{"compound": "rock-salt magnesia", "system": "point defect Sn_Mg, charge +1, spin 1/2, about Oh symmetry, nucleus: Mg with 6 O at 2.06 to 2.11 Å, 4.25 Å from the atom with the most spin, mean of 6 alike", "method": "PBEsol on HSE06 geometries", "remark": "this charge is never the stable one; the isotropic part lacks core polarization", "isotropic HFCC of magnesium-25 [MHz]": -6.73, "anisotropic ²⁵Mg hyperfine coupling constant b (A∥ = a + 2b) [MHz]": -0.32}